Calculated properties

[DFT (r2SCAN)] orthorhombic LiCuMg2Te3 (space group Cmcm, no. 63): density = 3.98 g/cm³, energy relative to competing phases = 76 meV atom⁻¹, E_coh per atom = 3.05 eV atom⁻¹
[DFT (r2SCAN)] orthorhombic Sm3Si2B12(151) surface (space group Cmmm, no. 65): work function φ = 3.84 eV